Simulation summary

When a surface Ru atom (bonded to 6 Al and 4 Ru, and to Cl of the adsorbate; level with the adsorbate-free surface's top heavy atom) beside intact adsorbed WOCl4 on RuAl(110) (clean surface) (coverage 1.00 per nm²) is calculated with RPBE ΔSCF on r2SCAN+rVV10 geometries (remark: its lab check passed, but had no case like this; at best metastable, as a reacted form is lower), the core-level Ru 3d5/2 binding-energy shift (relative to the substrate's own line) is -0.11 eV.